Simulation summary

Calculations on YAgTe₂ (P2/m) with rMS-RPBEl yield an electron effective mass of 0.35 m_e.
With DFT-HSE06, we obtain for PbCdSnS₃ (P3m1) (+0.75% equibiaxial strain in (0001)) a lowest optical phonon at the zone centre (negative if imaginary) of 23.10 cm⁻¹.
With DFT-r2SCAN, we obtain for Ni₂GaSi (P4/mmm) a formation energy of -0.37 eV/atom.
Calculations on MgSnO₃ (P2₁/m) (+3% (001) biaxial strain, out-of-plane dimension fixed) with rVV10 yield an energy relative to the unstrained cell of 14.62 meV/atom and a mean in-plane stress, positive in tension of 5.186 GPa.
With MACE-MPA-0 (machine-learned potential), we obtain for MnCo₃B₂ (Fmm2) a volume of 8.7 Å³/atom.
Calculations on ordered Na₀.₂₅Li₀.₇₅Cl₀.₇₅Br₀.₂₅ (Pm3̄m) with DFT-PBEsol (remark: doubtful) yield a hole mass (harmonic mean over directions) of 1.071 m_e.
Calculations on B2 TiCo (Pm-3m) (+3% biaxial strain in the (110) plane) with DFT-HSE06 (remark: doubtful) yield a magnetic moment of 0.47 μB/atom.
Calculations on Cu₂CdPbS₄ (I4̄2m) with DFT-HSE06 (remark: doubtful) yield a calculated smallest direct gap of 0.282 eV.
Calculations on Sc₂Ru₂Al (Immm) (+1.6% equibiaxial strain in (001)) with OFR2 yield a density of states within about 0.2 eV of the Fermi level of 0.630 states/eV per atom.
Calculations on K₅H₄F (R3̄m) with AM05 yield an elastic constant C13 of 9.00 GPa, an elastic constant C33 of 31.74 GPa, an elastic constant C44 of 12.38 GPa, a Poisson's ratio (Hill average) of 0.209, a longitudinal speed of sound in a polycrystal of 4.436 km/s and a transverse speed of sound in a polycrystal of 2.691 km/s.
Calculations on In₄BAs₃Sb₂ (Cm) with PET-OMat-S (machine-learned potential) (remark: without LO-TO splitting) yield a highest zone-center phonon of 541 cm-1.
Calculations on MgPb₂I₆ (C2/m) with DFT (LDA) yield a calculated band gap of 2.28 eV.
Calculations on ordered In₀.₅Al₀.₅Sb (P4̄m2) (+1.6% equibiaxial strain in (001)) with DFT-HSE06 yield a strain normal to the (001) plane of -1.597 %.
Calculations on NbNi₄Ga (C2/m) with DFT-r2SCAN yield a volume of 12.2 Å³/atom.
Calculations on TiRhCuGa (F-43m) (+2.4% biaxial strain in the (111) plane, other dimensions held) with r²SCAN+rVV10 yield a calculated band gap of 0.00 eV.
With DFT-r2SCAN, we obtain for HfSn₃Zr₄P₂ (Fmmm) a density of states within about 0.2 eV of the Fermi level of 0.772 states/eV per atom.
Calculations on Pd2Zn3 (R-3m) with DFT-r2SCAN yield a density of states within about 0.2 eV of the Fermi level of 0.196 states/eV per atom.
With EAM (force field), we obtain for Ti₄PdAg (Cmmm) (remark: doubtful: it relaxed to a cell whose proportions differ from the given one's by over 8%) a volume of 17.5 Å³/atom.
Calculations on LaRu₂SiAs (I4mm) with MS-PBEl yield a formation energy of -0.86 eV/atom.
With DFT-PBEsol, we obtain for Bi₂O₂Se (I4/mmm) a calculated smallest direct gap of 1.437 eV.
With DFT (LDA), we obtain for ordered Mg₀.₈Hg₀.₂S₀.₂Te₀.₈ (R3m) a formation energy of -0.76 eV/atom.
With MACE-MPA-0 (machine-learned potential), we obtain for In₄Al₂P₃Sb₃ (P3m1) (ε_[112̄0] = +1.6%, uniaxial) a volume of 29.3 Å³/atom.
With PBEsol on HSE06 bands+SOC, we obtain for ordered Mg₀.₅Zn₀.₅Te (R3m) (+0.75% equibiaxial strain in (0001)) an electron mobility at 300 K (mean over directions) of 648.4 cm²/(V s), an electron mobility at 300 K (in the strained plane, on average) of 708.0 cm²/(V s), an electron mobility at 300 K (normal to the strained plane) of 529.2 cm²/(V s), a hole mobility at 300 K (mean over directions) of 58.52 cm²/(V s), a hole mobility at 300 K (in the strained plane, on average) of 51.75 cm²/(V s) and a hole mobility at 300 K (normal to the strained plane) of 72.06 cm²/(V s).
Calculations on ZnGeO3 (P-1) with DFT-r2SCAN yield a lowest optical phonon at the zone centre (negative if imaginary) of 71.93 cm⁻¹, a mean electronic relative permittivity of 3.118 and a long-wavelength refractive index (mean over directions) of 1.766.
Calculations on Mo₃Rh₂Cu₃ (Amm2) with PET-MAD-S 1.6 (machine-learned potential) (remark: doubtful: it relaxed to a cell whose proportions differ from the given one's by over 8%) yield a bulk modulus of 187 GPa.
Calculations on ZnCd3SSe2Te (Amm2) with DFT-PBEsol yield a shear modulus (Hill average) of 16.46 GPa, a Young's modulus (Hill average) of 44.56 GPa, a highest zone-centre vibration of the computed cell of 244.1 cm⁻¹, an energy of mixing from Cd4SSe2Te and Zn4SSe2Te in the Amm2 structure of 40.06 meV/atom, a Poisson's ratio (Hill average) of 0.353 and a longitudinal speed of sound in a polycrystal of 3.629 km/s.
With vdW-DF-C09, we obtain for AlPS₄ (I222) a calculated smallest direct gap of 2.228 eV.
With WC, we obtain for SnHgS₂ (R3m) (remark: doubtful: it includes the strain energy of another functional's geometry) a formation energy of -0.25 eV/atom.
Calculations on Zr₂V₃Ir (R3̄m) with HSEsol yield a density of states within about 0.2 eV of the Fermi level of 0.298 states/eV per atom.
With DFT (LDA), we obtain for ZnNbF6 (P312) (+2.4% biaxial strain in the (0001) plane) a density of states within about 0.2 eV of the Fermi level of 1.434 states/eV per atom, an energy relative to the unstrained cell of 2.381 meV/atom and a mean in-plane stress, positive in tension of 1.540 GPa.
Calculations on TiVGeSi₃ (C2) with DFT-PBEsol yield a lowest optical phonon at the zone centre (negative if imaginary) of 152.5 cm⁻¹, an electron-phonon coupling constant λ of 0.198 and an electrons' mean free path at 300 K of 14.42 nm.
Calculations on MgZn₂SeTe₂ (Imm2) with DFT-r2SCAN yield a mean electronic relative permittivity of 6.435 and a long-wavelength refractive index (mean over directions) of 2.537.